Calculated properties

Na2Se·5H2O [Cmcm] | r2SCAN+rVV10 | Bader volume averaged over Na sites: 8.8 Å^3 | Bader volume averaged over O sites: 19.7 Å^3 | Bader volume averaged over H sites: 2.4 Å^3 | Bader volume averaged over Se sites: 38.5 Å^3
ZnSeO4 [Pnma] | r2SCAN meta-GGA | Bader volume averaged over Zn sites: 9.1 Å^3 | Bader volume averaged over Se sites: 8.1 Å^3 | Bader volume averaged over O sites: 14.4 Å^3
SnRh5YP2 [P4/mmm] | r2SCAN meta-GGA | Bader volume averaged over Y sites: 13.6 Å^3 | Bader volume averaged over Rh sites: 16.2 Å^3 | Bader volume averaged over Sn sites: 15.3 Å^3 | Bader volume averaged over P sites: 14.2 Å^3
Y6Fe2Pd [Immm] | r2SCAN meta-GGA | Bader volume averaged over Y sites: 21.6 Å^3 | Bader volume averaged over Fe sites: 27.7 Å^3 | Bader volume averaged over Pd sites: 39.9 Å^3
AlPd8Te2 [C2/m] | r2SCAN meta-GGA | Bader volume averaged over Pd sites: 17.2 Å^3 | Bader volume averaged over Al sites: 6.2 Å^3 | Bader volume averaged over Te sites: 19.1 Å^3
Ni2ZnK3F9 [P4/mmm] | r2SCAN+U | Bader volume averaged over K sites: 17.3 Å^3 | Bader volume averaged over Zn sites: 8.2 Å^3 | Bader volume averaged over Ni sites: 8.6 Å^3 | Bader volume averaged over F sites: 13.1 Å^3
Al2Au4CuMg [R-3m] | r2SCAN meta-GGA | Bader volume averaged over Mg sites: 5.2 Å^3 | Bader volume averaged over Cu sites: 11.3 Å^3 | Bader volume averaged over Au sites: 23.9 Å^3 | Bader volume averaged over Al sites: 7.4 Å^3
Al20Cr2Pr [Fd-3m] | r2SCAN meta-GGA | Bader volume averaged over Pr sites: 20.2 Å^3 | Bader volume averaged over Cr sites: 18.6 Å^3 | Bader volume averaged over Al sites: 15.9 Å^3
Ga3Pd4 [R-3] | r2SCAN meta-GGA | Bader volume averaged over Pd sites: 16.7 Å^3 | Bader volume averaged over Ga sites: 12.5 Å^3
MnGeSe3 [R-3] | r2SCAN+rVV10 | Bader volume averaged over Mn sites: 11.8 Å^3 | Bader volume averaged over Ge sites: 16.1 Å^3 | Bader volume averaged over Se sites: 28.6 Å^3
PdTh [Pnma] | r2SCAN meta-GGA | Bader volume averaged over Th sites: 24.4 Å^3 | Bader volume averaged over Pd sites: 24.5 Å^3
CuPdYSi2 [I-4m2] | r2SCAN meta-GGA | Bader volume averaged over Y sites: 15.0 Å^3 | Bader volume averaged over Pd sites: 19.4 Å^3 | Bader volume averaged over Cu sites: 13.8 Å^3 | Bader volume averaged over Si sites: 16.7 Å^3
MnCd2MgTe4 [Pmm2] | r2SCAN+rVV10 | Bader volume averaged over Mg sites: 7.6 Å^3 | Bader volume averaged over Cd sites: 24.3 Å^3 | Bader volume averaged over Mn sites: 17.4 Å^3 | Bader volume averaged over Te sites: 48.3 Å^3
Sr3TeSe2 [Immm] | r2SCAN+rVV10 | Bader volume averaged over Sr sites: 19.9 Å^3 | Bader volume averaged over Te sites: 50.1 Å^3 | Bader volume averaged over Se sites: 42.8 Å^3
RhNi2Zr [P4/mmm] | r2SCAN meta-GGA | Bader volume averaged over Zr sites: 11.9 Å^3 | Bader volume averaged over Ni sites: 12.9 Å^3 | Bader volume averaged over Rh sites: 17.1 Å^3
AgPd8Ba3 [R3m] | r2SCAN meta-GGA | Bader volume averaged over Ba sites: 22.6 Å^3 | Bader volume averaged over Pd sites: 19.8 Å^3 | Bader volume averaged over Ag sites: 20.4 Å^3
SnCsI2Br perovskite [P4/mmm] | r2SCAN+rVV10 | Bader volume averaged over Cs sites: 45.3 Å^3 | Bader volume averaged over Sn sites: 22.9 Å^3 | Bader volume averaged over I sites: 53.2 Å^3 | Bader volume averaged over Br sites: 43.4 Å^3
USc3Rb3S8 [R-3m] | r2SCAN+rVV10 | Bader volume averaged over Rb sites: 27.2 Å^3 | Bader volume averaged over Sc sites: 10.3 Å^3 | Bader volume averaged over U sites: 19.2 Å^3 | Bader volume averaged over S sites: 31.4 Å^3
Ga3Co4Nb [R-3m] | r2SCAN meta-GGA | Bader volume averaged over Nb sites: 12.6 Å^3 | Bader volume averaged over Co sites: 12.4 Å^3 | Bader volume averaged over Ga sites: 12.2 Å^3
C26H38N6S2 [P-1] | r2SCAN+rVV10 | Bader volume averaged over C sites: 9.2 Å^3 | Bader volume averaged over H sites: 6.2 Å^3 | Bader volume averaged over N sites: 12.1 Å^3 | Bader volume averaged over S sites: 32.1 Å^3
Ga3Ag4MgLa2 [P-4m2] | r2SCAN meta-GGA | Bader volume averaged over La sites: 24.0 Å^3 | Bader volume averaged over Mg sites: 7.5 Å^3 | Bader volume averaged over Ag sites: 25.2 Å^3 | Bader volume averaged over Ga sites: 20.3 Å^3
Al5Pt6Mg [C2/m] | r2SCAN meta-GGA | Bader volume averaged over Mg sites: 5.0 Å^3 | Bader volume averaged over Pt sites: 24.0 Å^3 | Bader volume averaged over Al sites: 5.3 Å^3
NaGdRhH6 [F-43m] | r2SCAN meta-GGA | Bader volume averaged over Na sites: 8.2 Å^3 | Bader volume averaged over Gd sites: 17.0 Å^3 | Bader volume averaged over Rh sites: 16.8 Å^3 | Bader volume averaged over H sites: 7.7 Å^3
ZrS2 [P6_3mc] | r2SCAN+rVV10 | Bader volume averaged over Zr sites: 12.3 Å^3 | Bader volume averaged over S sites: 28.6 Å^3
Bi2Ti7 [P-62m] | r2SCAN meta-GGA | Bader volume averaged over Ti sites: 15.7 Å^3 | Bader volume averaged over Bi sites: 32.3 Å^3
RuGaCa2O6 [P2_1/c] | r2SCAN meta-GGA | Bader volume averaged over Ca sites: 11.1 Å^3 | Bader volume averaged over Ga sites: 6.8 Å^3 | Bader volume averaged over Ru sites: 9.7 Å^3 | Bader volume averaged over O sites: 12.1 Å^3
C6H18CaN2O7 [C2/c] | r2SCAN+rVV10 | Bader volume averaged over Ca sites: 11.9 Å^3 | Bader volume averaged over C sites: 7.2 Å^3 | Bader volume averaged over O sites: 17.0 Å^3 | Bader volume averaged over N sites: 14.4 Å^3 | Bader volume averaged over H sites: 4.3 Å^3
CuLaSrS3 [Cmcm] | r2SCAN meta-GGA | Bader volume averaged over Sr sites: 19.4 Å^3 | Bader volume averaged over La sites: 20.5 Å^3 | Bader volume averaged over Cu sites: 14.0 Å^3 | Bader volume averaged over S sites: 29.7 Å^3
Bi4Te3 [R-3m] | r2SCAN+rVV10 | Bader volume averaged over Bi sites: 31.7 Å^3 | Bader volume averaged over Te sites: 39.6 Å^3
Al5Rh4Fe [P4/mmm] | r2SCAN meta-GGA | Bader volume averaged over Fe sites: 18.3 Å^3 | Bader volume averaged over Rh sites: 21.2 Å^3 | Bader volume averaged over Al sites: 5.0 Å^3
TlRbTeSe4 [Cm] | r2SCAN+rVV10 | Bader volume averaged over Rb sites: 26.3 Å^3 | Bader volume averaged over Tl sites: 31.4 Å^3 | Bader volume averaged over Te sites: 32.2 Å^3 | Bader volume averaged over Se sites: 30.8 Å^3
Os3Na5O12 [P31m] | r2SCAN meta-GGA | Bader volume averaged over Na sites: 8.1 Å^3 | Bader volume averaged over Os sites: 10.9 Å^3 | Bader volume averaged over O sites: 14.2 Å^3